Calculated properties

gaseous Ti(C5Me5)⁻, triplet, anion of: (pentamethylcyclopentadienyl)titanium; B2GP-PLYP-D3(BJ)//ωB97X-D3(BJ) (remark: a ground state's spin is unsure); E_elec(S = 2) − E_elec(S = 1) 0.41 eV
gaseous Mo(EtCp)⁺, triplet, rearranged, cation of: (ethylcyclopentadienyl)molybdenum; r2SCAN-D4//ωB97X-D3(BJ); E_elec(S = 2) − E_elec(S = 1) 0.19 eV
gaseous Mo(CO)(PH3), name: carbonyl(phosphine)molybdenum; r2SCAN-D4//ωB97X-D3(BJ) (remark: a ground state's spin is unsure; the neutral has a lower form); E_elec(S = 2) − E_elec(S = 1) 0.09 eV
gaseous Re(OH)2⁺, triplet, cation of: dihydroxorhenium; r2SCAN-D4//ωB97X-D3(BJ) (remark: a ground state's spin is unsure); E_elec(S = 2) − E_elec(S = 1) -0.07 eV
gaseous RuEt⁻, triplet, anion of: ethylruthenium; r2SCAN-D4//ωB97X-D3(BJ); E_elec(S = 2) − E_elec(S = 1) 0.49 eV
gaseous Re(O)H, name: hydridooxorhenium; r2SCAN-D4//ωB97X-D3(BJ) (remark: a ground state's spin is unsure); E_elec(S = 2) − E_elec(S = 1) -0.08 eV
gaseous WCpH, name: (cyclopentadienyl)hydridotungsten; B2GP-PLYP-D3(BJ)//ωB97X-D3(BJ); E_elec(S = 2) − E_elec(S = 1) 0.43 eV
gaseous Ru(acac)⁺, triplet, cation of: (acetylacetonato)ruthenium; B2GP-PLYP-D3(BJ)//ωB97X-D3(BJ); E_elec(S = 2) − E_elec(S = 1) 0.39 eV